DFT results

[vdW-DF2] trifluoroacetylacetone (enol) adsorbed on bare Mo(110), molecularly adsorbed at 0.89 per nm²: shortest O(adsorbate)-Mo(surface) bond length = 2.16 Å
[DFT-HSE06] orthorhombic GeAsSe in #52, point defect Cl_i (remark: a lower state may be missing; this method missed its lab check): most positive stable charge state = 1 e, minimum stable charge state = -1 e
[DD-RSH-CAM] bixbyite In2O3 in Ia-3, P on In's site, on the 24d site with 6 O neighbours at a mean 2.19 Å: P–O nearest-neighbour bond length for charge +2 = 1.53 Å, P displacement from the ideal lattice site, charge state +2 = 0.46 Å
[RPBE] SiO2 layer on Si(001) (model no. 4), Si dangling bond (backed by three Si, a centre of the Pb family) near the interface, 1.3 Å into the Si from interface 1, total charge 0, reaction: Si• + H2 → Si-H + H (remark: one path at one site in one model; the released atom ends up bonded, not free; the same calculation in HSE06 missed its lab check): energy barrier from the initial state to the transition state = 0.44 eV, barrier height for the reverse reaction = 0.37 eV, energy of reaction (final minus initial state) = 0.07 eV
[ωB97M-V//ωB97X-D3(BJ)] gas-phase fragmentation of the GeHI⁻ anion to GeH⁻ and atomic iodine (remark: not checked against measurements): E_diss at 0 K = 3.16 eV
[DFT-PBEsol] amorphous SiO2 surface with 4.1 OH groups per nm², band of the bend of OH bonded to Si (mixed with the Si-O stretch of OH bonded to Si; motion of the slab's own bonds; the lower in wavenumber of 2 such; one mode per cell) at the reacting site before the step O-H* + SiCl4 → O-SiCl3* + HCl, 1.5 nm² per periodic cell (remark: not checked against measurements; one small patch, and a learned potential made the glass; less sure, as it couples to atoms that were held): infrared intensity I⊥ (per cell, field perpendicular to the surface plane) = 21 km/mol
[ωB97M-V//ωB97X-D3(BJ)] gaseous MoOCl(OtBu), name: (tert-butoxo)chlorooxomolybdenum: energy of the optimised cation relative to the vertically ionised molecule = -0.49 eV, anion relaxation energy (E_relaxed − E_neutral geometry) = -0.16 eV
[scalar-relativistic r2SCAN] Ca–Tc pair (neutral atoms, isolated), lowest state found, referenced to the free atoms (remark: not checked against measurements): E_int at R = 0.6 Å = 868.0 eV, E_int at R = 0.7 Å = 519.4 eV, E_int at R = 0.8 Å = 306.0 eV